Simulation summary

Formula & Space group & Functional & Calculated bandgap energy [eV] \\
\hline
(CH₃F)₂(Cl₂) & P2₁/c, no. 14 & HSE06 & 4.56 \\
Zn₄NiO₅ & R3m, no. 160 & r2SCAN+U & 1.15 \\
BiCuTiO₄ & P2₁, no. 4 & r2SCAN+rVV10 & 1.62 \\
BeAlBO₄ & Cmcm, no. 63 & r²SCAN & 6.96 \\